bare TiN(100), tricarbonyl(trimethylenemethane)ruthenium adsorbed on a full inhibitor layer of aniline (bound by aniline → C6H6N* + ½ H2; 4.5 per nm²), less one molecule per cell,, 1.78 nm² cell, gas at 10 Pa by transition-state theory on r2SCAN+rVV10 (remark: not checked against measurements; with estimated vibrations) → log10(θ) at adsorption-desorption equilibrium for the intact molecule, 250 °C, reactions ignored -10.9
clean Ru(0001), RuO4 adsorbed on a full inhibitor layer of 3-hexyne (bound by hexyne → C6H9* + ½ H2; 3.2 per nm²), lateral cell area 1.57 nm², under 10 Pa of gas by transition-state theory on rev-vdW-DF2//r2SCAN+rVV10 (remark: not checked against measurements; the adsorbed precursor is ionized, so this holds only at about one per cell; with estimated vibrations) → log10(θ) at adsorption-desorption equilibrium for the intact molecule, 250 °C, reactions ignored -3.5
methyl-functionalized amorphous SiO2 (model of SiOCH) with 2.8 Si-CH3/nm² and 1.4 OH/nm², TaCl5 adsorbed on a full inhibitor layer of (dimethylamino)trimethylsilane (bound by SiMe3(NMe2) + H* → SiC3H9* + C2H7N; 0.7 per nm²), lateral cell area 1.45 nm², under 10 Pa of gas by transition-state theory on optB88-vdW//r2SCAN+rVV10 (remark: not checked against measurements; one patch of a glass that a learned potential made; the slab may have a lower form; with estimated vibrations) → log10(θ) at adsorption-desorption equilibrium for the intact molecule, 400 °C, reactions ignored -8.4
amorphous WO3 with 4.1 OH/nm² (model of the native oxide on W), HfCl4 adsorbed on a full inhibitor layer of (dimethylamino)trimethylsilane (bound by SiMe3(NMe2) + H* → SiC3H9* + C2H7N; 2.7 per nm²), lateral cell area 1.46 nm², under 10 Pa of gas by transition-state theory on ωB97M-V//r2SCAN+rVV10 (remark: not checked against measurements; one patch of a glass that a learned potential made; with estimated vibrations) → log10(θ) at adsorption-desorption equilibrium for the intact molecule, 250 °C, reactions ignored -8.9
amorphous Si3N4 with 4.3 NH2 and 4.3 NH per nm², carrying the product of N-H* + RuCp2 → N-Ru(C5H5)* + CpH, H2 adsorbed, lateral cell area 1.16 nm², under 10 Pa of gas by transition-state theory on ωB97M-V//r2SCAN+rVV10 (remark: not checked against measurements; one patch of a glass that a learned potential made; the reference surface relaxed to a lower form; the slab has a lower form) → log10(θ) at adsorption-desorption equilibrium for the intact molecule, 250 °C, reactions ignored -8.0
amorphous HfO2 with 6.7 OH per nm², bis(ethylcyclopentadienyl)ruthenium adsorbed on a full inhibitor layer of trimethoxy(propyl)silane (bound by Si(nPr)(OMe)3 + H* → SiC5H13O2* + CH4O; 2.5 per nm²), 1.19 nm² cell, gas at 10 Pa by transition-state theory on HSE06-D3(BJ)//r2SCAN+rVV10 (remark: not checked against measurements; one patch of a glass that a learned potential made; with estimated vibrations) → log10(θ) at adsorption-desorption equilibrium for the intact molecule, 250 °C, reactions ignored -8.1
AlN(0001), with NH2 on three in four of the top Al atoms and NH3 on the rest, (dimethylamino)trimethylsilane adsorbed, 1.00 nm² cell, gas at 10 Pa by transition-state theory on r2SCAN+rVV10 (remark: not checked against measurements; the polar slab has an unscreened field) → log10(θ) at adsorption-desorption equilibrium for the intact molecule, 250 °C, reactions ignored -8.1
amorphous MoO3 with 4.1 OH per nm² (a model of molybdenum's native oxide), tricarbonyl(1,3-cyclohexadiene)ruthenium adsorbed, 1.46 nm² cell, gas at 10 Pa by transition-state theory on r2SCAN+rVV10 (remark: not checked against measurements; an electron probably moves on adsorption; one patch of a glass that a learned potential made) → log10(θ) at adsorption-desorption equilibrium for the intact molecule, 250 °C, reactions ignored -5.4
clean Mo(110), MoCl5 adsorbed on a full inhibitor layer of 1-octanethiol (bound by OctSH → C8H17S* + ½ H2; 5.9 per nm²), less one molecule per cell,, lateral cell area 1.54 nm², under 10 Pa of gas by transition-state theory on rev-vdW-DF2//r2SCAN+rVV10 (remark: not checked against measurements; each molecule is taken to wait as the bound ion; it binds more strongly between the inhibitors; the adsorbed precursor is ionized, so this holds only at about one per cell; the reference layer relaxed to a lower form; with estimated vibrations) → log10(θ) at adsorption-desorption equilibrium for the intact molecule, 400 °C, reactions ignored -4.7
clean Cu(111), HfCl4 adsorbed, lateral cell area 0.88 nm², under 10 Pa of gas by transition-state theory on r2SCAN+rVV10 → log10(θ) at adsorption-desorption equilibrium for the intact molecule, 250 °C, reactions ignored -1.5
clean W(110), (cyclopentadienyl)tris(dimethylamido)hafnium adsorbed on a full inhibitor layer of butanal (bound by butanal → C4H7O* + ½ H2; 4.0 per nm²), lateral cell area 1.48 nm², under 10 Pa of gas by transition-state theory on optB88-vdW//r2SCAN+rVV10 (remark: not checked against measurements; with estimated vibrations) → log10(θ) at adsorption-desorption equilibrium for the intact molecule, 250 °C, reactions ignored -8.0
a-TiO2 (4.1 OH/nm²), tetrakis(dimethylamido)titanium adsorbed on a full inhibitor layer of (dimethylamino)trimethylsilane (bound by SiMe3(NMe2) + H* → SiC3H9* + C2H7N; 3.4 per nm²), less one molecule per cell,, lateral cell area 1.46 nm², under 10 Pa of gas by transition-state theory on r2SCAN+rVV10 (remark: not checked against measurements; one patch of a glass that a learned potential made; with estimated vibrations) → log10(θ) at adsorption-desorption equilibrium for the intact molecule, 250 °C, reactions ignored -7.2
a-Ta2O5 (4.7 OH/nm²), bis(ethylcyclopentadienyl)ruthenium adsorbed on a full inhibitor layer of (dimethylamino)trimethylsilane (bound by SiMe3(NMe2) + H* → SiC3H9* + C2H7N; 3.9 per nm²), less one molecule per cell,, lateral cell area 1.27 nm², under 10 Pa of gas by transition-state theory on rev-vdW-DF2//r2SCAN+rVV10 (remark: not checked against measurements; crowded by its periodic images; one patch of a glass that a learned potential made; the slab has a lower form; with estimated vibrations) → log10(θ) at adsorption-desorption equilibrium for the intact molecule, 250 °C, reactions ignored -8.4
amorphous Al2O3 with 7.2 OH per nm², H2 adsorbed on a full inhibitor layer of pyrrole (bound by pyrrole + OH* → C4H4N* + H2O; 2.7 per nm²), 1.11 nm² cell, gas at 10 Pa by transition-state theory on ωB97M-V//r2SCAN+rVV10 (remark: r2SCAN+rVV10 missed its lab check on layers' densities and losses; one patch of a glass that a learned potential made; the slab has a lower form) → log10(θ) at adsorption-desorption equilibrium for the intact molecule, 250 °C, reactions ignored -7.9
model native oxide of Cu: Cu2O(100), bridging OH coverage 5.6 per nm², tricarbonyl(trimethylenemethane)ruthenium adsorbed on a full inhibitor layer of butylphosphonic acid (bound by BuPO3H2 + OH* → PC4H10O3* + H2O; 5.6 per nm²), less one molecule per cell,, lateral cell area 1.43 nm², under 10 Pa of gas by transition-state theory on HSE06-D3(BJ)//r2SCAN+rVV10 (remark: not checked against measurements; the reference layer relaxed to a lower form; with estimated vibrations) → log10(θ) at adsorption-desorption equilibrium for the intact molecule, 250 °C, reactions ignored -8.6
Cl-covered Si0.5Ge0.5(100)-(2×1) in which both atoms of every dimer carry one Cl each, PCl3 adsorbed, lateral cell area 1.22 nm², under 10 Pa of gas by transition-state theory on r2SCAN+rVV10 (remark: not checked against measurements; one random arrangement of the alloy) → log10(θ) at adsorption-desorption equilibrium for the intact molecule, 250 °C, reactions ignored -9.7
a-InGaZnO4 (6.9 OH/nm²), tetrakis(dimethylamido)hafnium adsorbed on a full inhibitor layer of butanethiol (bound by BuSH + OH* → C4H9S* + H2O; 5.2 per nm²), lateral cell area 1.16 nm², under 10 Pa of gas by transition-state theory on optB88-vdW//r2SCAN+rVV10 (remark: not checked against measurements; one patch of a glass that a learned potential made; the slab has a lower form; with estimated vibrations) → log10(θ) at adsorption-desorption equilibrium for the intact molecule, 250 °C, reactions ignored -6.2
bare Co(0001), dicarbonyl(methylcyclopentadienyl)(nitrosyl)molybdenum adsorbed, 0.84 nm² cell, gas at 10 Pa by transition-state theory on r2SCAN+rVV10 → log10(θ) at adsorption-desorption equilibrium for the intact molecule, 250 °C, reactions ignored 0.0